crystal; system; functional; remark; effective fraction of the ~160-atom cell over which the spin is delocalised (participation ratio)
amorphous mixed oxide of indium, gallium and zinc in the atomic proportions 2:1:3; "interstitial H (charge 0; as H on metal; nearest metals Zn at 1.7 Å, Zn at 1.7 Å, Zn at 2.6 Å, Zn at 2.8 Å and Zn at 3.1 Å)"; LAK on r2SCAN geometries; "not checked against measurements; a learned potential made the glass; this form is never the stable one in HSE06"; 0.093